First-principles data

| crystal | symmetry | system | method | remark | result |
|---|---|---|---|---|---|
| ceria (cerium dioxide) | - | substitutional vanadium impurity at the Ce site | DD-RSH-CAM | - | d_min(V–O), q = +2 1.72 angstrom; off-center distance of the V dopant, charge state +2 0.01 angstrom; d_min(V–O), q = +1 1.72 angstrom; off-center distance of the V dopant, charge state +1 0.00 angstrom; d_min(V–O), q = -1 2.06 angstrom; off-center distance of the V dopant, charge state -1 0.38 angstrom |
| vanadium on Mo's site beside O on Se's site in free-standing monolayer 2H-MoSe2 | - | - | HSE06 | such sites, shapes and spins missed their lab check | shortest V–O bond length, charge state 0 1.91 angstrom; Bader net charge on vanadium in charge state 0 1.45 e; shortest O–V bond length, charge state 0 1.91 angstrom; Bader net charge on oxygen in charge state 0 -1.13 e; net spin magnetic moment (q = -1) 0.0 μ_B; shortest V–O bond length, charge state -1 1.95 angstrom |
| Cu2O | Pn-3m | vanadium (V, which isn't a vacancy) on Cu's site | r2SCAN | this charge state isn't settled | d_min(V–O), q = 0 1.96 angstrom; off-center distance of the V dopant, charge state 0 0.01 angstrom |